First-principles data

formula; case; method; remark; portion of the band attributable to the stated motion [%]
amorphous SiO2 with 4.1 OH per nm²; "band of the bend of OH bonded to Si (mixed with the motion of the slab's own bonds; the 3rd highest in wavenumber of 3 such; one mode per cell) at the reacting site after the step O-H* + O-MoCl4* → (O)2MoCl3* + HCl (earlier: MoCl5 binds at O-H and loses Cl as HCl), 1.5 nm² cell"; r2SCAN+rVV10; "one small patch, and a learned potential made the glass; the product may have lower forms"; 66